CHCHCHCHCC adsorbed on Mo(110) by r2SCAN+rVV10//rev-vdW-DF2 (remark: the same calculation in rev-vdW-DF2 missed its lab check) → reaction energy of formation from gaseous CH₄ and gaseous H₂ 4.95 eV
H_i in a-In-Ga-Zn-O (In:Ga:Zn = 10:1:1), mean over sites, Fermi level at the conduction band minimum, against ½H₂ by HISS (remark: a learned potential made the glass; not checked against measurements; some of its traps are shallow in r2SCAN, and may ionise in a larger cell) → formation energy in charge state -1 0.69 eV
nitrogen-on-oxygen substitutional defect in amorphous indium-gallium-zinc oxide (In:Ga:Zn molar ratio of 2:3:1), EF at CBM, vs. ½N₂ and ½O₂, original O-site coordination: 1 Ga (1.83 Å) + 2 In (2.01, 2.33 Å) by hybrid DFT (HSE06) (remark: a learned potential made the glass; not checked against measurements, and a related check on crystals missed; a single hole may be bound too weakly; one site in one model) → formation energy in charge state 0 4.49 eV
substitutional nitrogen impurity (N_O) in an amorphous oxide of In and Ga in the atomic ratio 2:1, mean over sites, Fermi level at the conduction band minimum, against ½N₂ and ½O₂ by hybrid DFT (HSE06) (remark: a learned potential made the glass; not checked against measurements, and a related check on crystals missed) → formation energy in charge state +1 5.20 eV, formation energy in charge state -1 4.10 eV
N on O's site in amorphous InGaZnO4 (cooled at 270 K/ps), at an O site originally bonded to Ga at 1.83 Å, Zn at 2.02 Å, In at 2.14 Å, In at 2.21 Å, Fermi level at the conduction band minimum, against ½N2 and ½O2 by DD-PBE0 (remark: a learned potential made the glass; not checked against measurements, and a related check on crystals missed; a single hole may be bound too weakly; one site in one model) → formation energy in charge state 0 5.11 eV
Cl_i in a-In-Ga-Zn-O (In:Ga:Zn = 5:1:6), at a site where it rests at charge -1 as a chloride ion, with Cl bonded to Ga at 2.56 Å, Zn at 2.61 Å, Zn at 2.75 Å, In at 2.87 Å, In at 2.97 Å, Fermi level at the conduction band minimum, against ½Cl2 by DD-PBE0 (remark: a learned potential made the glass; not checked against measurements; one site in one model) → formation energy in charge state -1 -0.95 eV
one added water molecule (whole or as two hydroxyls) in amorphous In-Zn oxide (In:Zn = 1:3), at a site beside a void where it rests at charge 0 as two hydroxyls, with O bonded to Zn at 2.00 Å, Zn at 2.02 Å, Zn at 2.04 Å, and O bonded to In at 2.16 Å, Zn at 2.21 Å, Zn at 2.26 Å, Fermi level at the conduction band minimum, against water vapour by DFT (r2SCAN) (remark: a learned potential made the glass; not checked against measurements, and a related check on crystals missed; without dispersion; one site in one model) → formation energy in charge state 0 -1.19 eV
Cl_i in a-In-Ga-Zn-O (In:Ga:Zn = 3:1:1), at a site where it rests at charge -1 as a chloride ion, with Cl bonded to In at 2.60 Å, In at 2.76 Å, In at 2.80 Å, In at 2.91 Å, Fermi level at the conduction band minimum, against ½Cl2 by HISS (remark: a learned potential made the glass; not checked against measurements; one site in one model) → formation energy in charge state -1 -0.99 eV
CH3N adsorbed on Si-terminated CoSi2(111) by r2SCAN+rVV10//rev-vdW-DF2 (remark: the same calculation in rev-vdW-DF2 missed its lab check) → energy of formation from CH₄(g), NH₃(g) and H₂(g) 1.20 eV
substitutional nitrogen impurity (N_O) in an amorphous oxide of Ga and Zn in the atomic ratio 5:1, O site, originally CN = 3 with r(O–Ga) = 1.87, 1.93, 1.95 Å, EC − EF = 0, w.r.t. ½N₂ and ½O₂ by hybrid DFT (HSE06) (remark: a learned potential made the glass; not checked against measurements, and a related check on crystals missed; one site in one model) → formation energy in charge state +1 6.10 eV, formation energy in charge state -1 3.29 eV
Rh(C2H4)Cl2 adsorbed on Rh(111) by RPBE//rev-vdW-DF2 (remark: the same calculation in rev-vdW-DF2 missed its lab check) → E_f (vs. Rh(s), CH₄(g), HCl(g), H₂(g)) 1.41 eV
nitrogen-on-oxygen substitutional defect in amorphous indium-gallium-zinc oxide (In:Ga:Zn molar ratio of 1:2:1), O site, originally CN = 3 with r(O–Ga) = 1.82, 1.85, 2.09 Å, EC − EF = 0, w.r.t. ½N₂ and ½O₂ by DFT (r2SCAN) (remark: a learned potential made the glass; not checked against measurements, and a related check on crystals missed; a single hole may be bound too weakly; one site in one model; includes a lasting rearrangement of the glass) → formation energy in charge state 0 4.26 eV
Ir(C2H4)2Cp adsorbed on Al/Ir-terminated IrAl(110) by RPBE//rev-vdW-DF2 (remark: the same calculation in rev-vdW-DF2 missed its lab check) → formation energy (against Ir(C2H4)2Cp(g)) 0.39 eV, formation energy (reference species: Ir(s), CH₄(g), H₂(g)) 12.08 eV
CH2CHCHC adsorbed on Ir(111) by RPBE//rev-vdW-DF2 (remark: the same calculation in rev-vdW-DF2 missed its lab check) → reaction energy of formation from gaseous CH₄ and gaseous H₂ 4.61 eV
SiH₂OH on W(110) by optB88-vdW//rev-vdW-DF2 (remark: the same calculation in rev-vdW-DF2 missed its lab check) → energy of formation from H₂O(g), SiH₄(g) and H₂(g) -2.94 eV
H_i point defect near the interface of a-HfO₂ on a-InGaZnO₄, d = 1.0 Å from interface 2 into a-InGaZnO₄, bonding: 1 O (q = +1), 1 Hf + 2 Zn (q = -1), EF = VBM of a-InGaZnO₄, reference: molecular H₂ by HISS (remark: one site in one model; not checked against measurements) → defect formation energy in charge state +1 -4.28 eV, defect formation energy in charge state -1 5.03 eV
Ti(HCl)(NH2)CpCl2 adsorbed on N/Ti-terminated TiN(100) by rev-vdW-DF2 (remark: this method missed its lab check; some starts fell apart, so it may be short-lived) → formation energy relative to Ti(s), CH₄(g), HCl(g), NH₃(g) and H₂(g) -0.52 eV
CHCHCO adsorbed on Ni(111) by optB88-vdW//rev-vdW-DF2 (remark: the same calculation in rev-vdW-DF2 missed its lab check) → energy of formation from CH₄(g), H₂O(g) and H₂(g) 3.64 eV
O vacancy near the SiO₂/4H-SiC interface on the polar basal-plane faces, 4.3 Å into the amorphous SiO2 from interface 2, the C face, (000-1), of 4H-SiC against SiO2, at a site bonded to 2 Si, Fermi level at the VBM of 4H-SiC, against O2 molecules by hybrid DFT (HSE06) (remark: one site in one model; not checked against measurements) → defect formation energy in charge state 0 5.71 eV
SiHN(C(CH3)(NCH3))(CH3) adsorbed on Si-terminated MnP-type RhSi(011) (axes b < a < c) by optB88-vdW//rev-vdW-DF2 (remark: the same calculation in rev-vdW-DF2 missed its lab check) → formation energy (gas-phase reference states: CH₄, NH₃, SiH₄, H₂) 1.58 eV
CNH₂/Ti₅Si₃(0001) with mixed Si/Ti termination by r2SCAN+rVV10//rev-vdW-DF2 (remark: the same calculation in rev-vdW-DF2 missed its lab check; run without spin, with rev-vdW-DF2's change with spin added; the program warned about an electronic state) → energy of formation from CH₄(g), NH₃(g) and H₂(g) 0.35 eV
O interstitial in an amorphous In-Zn mixed oxide (In:Zn = 5:1 by moles of metal), peroxide dumbbell when relaxed at charge 0, O–In bonds of 2.11/2.17 Å at one end and 2.12/2.16 Å at the other, εF at CBM, vs. ½O₂ by hybrid DFT (HSE06) (remark: a learned potential made the glass; not checked against measurements, and a related check on crystals missed; a single hole may be bound too weakly; one site in one model; includes a lasting rearrangement of the glass; a lower form of another sort isn't counted) → formation energy in charge state -1 1.17 eV
B2 on CsCl-structured RuSi(110), mixed Ru/Si termination by optB88-vdW//rev-vdW-DF2 (remark: the same calculation in rev-vdW-DF2 missed its lab check) → reaction energy of formation from gaseous BH₃ and gaseous H₂ -0.49 eV
self-trapped holes (peroxide, charge state +2) in amorphous In-Ga-O (In:Ga = 1:2), localized within a few Å of an O site at the valence band maximum, originally coordinated by one Ga (1.80 Å) and two In (2.13, 2.20 Å), Fermi level at the CBM, referenced to the defect-free film by hybrid DFT (HSE06) (remark: a learned potential made the glass; not checked against measurements, and a related check on crystals missed; one site in one model) → formation energy in charge state +2 3.37 eV